gas-phase dissociative ionization e⁻ + ZnEt2(SMe2) → ZnEt(SMe2) + C2H5⁺ + 2 e⁻ / ωB97M-V//ωB97X-D3(BJ) (remark: not checked against measurements) / thermodynamic threshold energy at 0 K: 10.89 eV
gas-phase DEA reaction CoH(CO)₄ + e⁻ → Co(CO)₄⁻ + H / B2GP-PLYP-D3(BJ)//ωB97X-D3(BJ) (remark: not checked against measurements; the double hybrid and the other functionals disagree) / thermodynamic threshold energy at 0 K: -2.35 eV